Calculated properties

We ran DFT (r2SCAN) on Ba<sub>4</sub>PdO<sub>6</sub> in R-3c and found that its shear modulus is 40 GPa and its Young's modulus is 103 GPa.
We ran DFT (r2SCAN) on Ca<sub>3</sub>(BO<sub>3</sub>)As in P6<sub>3</sub>/mmc and found that its shear modulus is 48 GPa and its Young's modulus is 118 GPa.